compound & symmetry & theory & ΔH$_{mix}$ relative to Y$_{4}$Ti$_{3}$SnO$_{14}$ (R$\bar{3}$m) and Y$_{4}$Hf$_{3}$SnO$_{14}$ (R$\bar{3}$m) [meV atom⁻¹] \\
\hline
Y$_{4}$HfTi$_{2}$SnO$_{14}$ & C2/m, #12 & DFT-r2SCAN & 0.967 \\